DFT results

With LDA, we obtain for Sr2Zn2GeSn in P-6m2 (remark: doubtful: it includes the strain energy of another functional's geometry) a formation energy of -0.54 eV per atom.
Calculations on the Hf3 Si1 (111) surface in Pm3̄m, No. 221 (4.9 Å film) with GAM yield a density of states within about 0.2 eV of the Fermi level of 1.546 states/eV per atom.
Calculations on the Sb_{S} defect in Ag1 Cu1 Hg1 S4 Si1 in I4̄, No. 82 (1 in 16) with vdW-DF-cx (remark: doubtful) yield a net spin moment of the cell of 0.331 μB and a largest spin moment on one atom of 0.109 μB.
With r2SCAN, we obtain for orthorhombic Fe3B in Pnma a magnetic moment of 1.79 μB per atom.
Calculations on Al4 Nb2 Y1 in I4/mmm, No. 139 with PBEsol (remark: doubtful: the average over energy may be far from the value at the Fermi level itself, and can even change the other way) yield a density of states within about 0.4 eV of the Fermi level of 0.607 states/eV per atom.
Calculations on LaY2Ga3N6 in C2 with PET-OMAD-S (machine-learned potential) yield a bulk modulus of 139 GPa.
With PBEsol, we obtain for Mn1 Mo5 Nb6 in Immm, No. 71 a volume of 15.9 Å³ per atom.
With vdW-DF3-opt2, we obtain for the neutral V_{Hg} defect (next to 3 S and 1 Se) in Hg3 S2 Se1 in Cm, No. 8 (36-atom cell) a computed gap between filled and empty levels of 0.000 eV.
With SCAN+rVV10, we obtain for N substituting for O (site 2 of 2) in LuH2O2Cl in Pnma (12.5% N) a computed widest gap near the Fermi level of 2.856 eV and a computed gap between filled and empty levels of 1.264 eV.
With r2SCAN, we obtain for Au4Ag2Li3 in C2/m a computed band gap of 0.00 eV.
With rMS-RPBEl, we obtain for Al16 Pt7 Ti6 in Fm3̄m, No. 225 a density of states within about 0.4 eV of the Fermi level of 0.305 states/eV per atom.
Calculations on the Ag2 W5 (110) surface in C2/m, No. 12 (4.4 Å film) with PBEsol yield a density of states within about 0.2 eV of the Fermi level of 0.939 states/eV per atom.
Calculations on Ni3 Pt2 Sn4 in P3m1, No. 156 with r2SCAN yield a density of states within about 0.4 eV of the Fermi level of 0.424 states/eV per atom.
With PBEsol, we obtain for the neutral La_{Al} defect (site 1 of 3) in Ag1 Al4 Cu3 La2 in P4̄m2, No. 115 (30-atom cell, from the pure elements) a formation energy of 1.61 eV.
With r2SCAN, we obtain for the neutral Cᵢ defect in C6 Co1 Cs2 Li1 N6 in Fm3̄m, No. 225 (32-atom cell) a net spin moment of the cell of 2 μB.
With N12, we obtain for Ge1 K1 Te3 in P1̄, No. 2 an electron effective mass of 0.59 electron masses.
Calculations on As2 Ga5 P2 Sb1 in C2, No. 5 with PBEsol yield a bulk modulus of 71 GPa.
With PBEsol+D3(BJ), we obtain for the neutral V_{O} defect in N2 O6 Zn1 in Pa3̄, No. 205 (36-atom cell, from the pure elements) (remark: doubtful: it includes the strain energy of another functional's geometry) a formation energy of 1.57 eV.
Calculations on the Al1 O4 W1 (010) surface in P2₁/c, No. 14 (9.0 Å film) with r2SCAN yield a computed band gap of 0.00 eV.
With r2SCAN, we obtain for a neutral S vacancy (next to 5 Cd and 1 Zn) in Cd7ZnS8 in Imm2 (32-atom cell) a mean outward shift of the defect site's first shell of neighbours of -0.109 Å and a largest shift of a host atom of 1.104 Å.
Calculations on Hf2 S3 Se1 in Pm, No. 6 with optB88-vdW yield a computed band gap of 0.89 eV.
Calculations on Co4 Ni3 in P6₃/m, No. 176 with r2SCAN yield a density of states within about 0.4 eV of the Fermi level of 0.878 states/eV per atom, a spin polarisation near the Fermi level of -68.28 % and a largest spin moment on one atom of 1.932 μB.
Calculations on Gd1 Ge1 Sc1 in I4/mmm, No. 139 with HSE12s yield a computed band gap of 0.00 eV.
With r2SCAN, we obtain for the neutral Liᵢ defect in Cu1 O6 Sr1 Te1 in P312, No. 149 (27-atom cell) a density of states within about 0.4 eV of the Fermi level of 0.198 states/eV per atom, a spin polarisation near the Fermi level of 96.66 %, a net spin moment of the cell of 4 μB and a largest spin moment on one atom of 0.691 μB.